According to HSE06, the (001) facet of CoTi2S4 (space group #12) (5.1 Å film) (remark: doubtful: it includes the strain energy of another functional's geometry) has a surface formation energy of 1.47 J m⁻².